r2SCAN on an unrelaxed geometry taken from a crystal predicts that gaseous Cu(C13H17N2)2 (C13H17N2 has SMILES CCN=C(C)C=C([N-]C)c1ccccc1) (from the crystal with space group P-1, 2 formula units per primitive cell) has an energy of the S = 3/2 state relative to the S = 1/2 state of 228 kJ/mol.